DFT results

| Formula | Symmetry | System | Method | Net spin moment of the cell [μB] | Largest spin moment on one atom [μB] |
|---|---|---|---|---|---|
| KCa2O6I | R3 | neutral Ca-on-I antisite, 40-atom cell | BLYP | 4.999 | 0.878 |